compound & symmetry & functional & formation energy [eV/atom] \\
\hline
orthorhombic scandium monocarbide & Pmmn & r²SCAN & -0.57 \\